At the GGA-PBEsol level, HfTaC2 (P4/nmm) (2 + 2 superlattice) shows a bulk modulus B_0 of 295 GPa.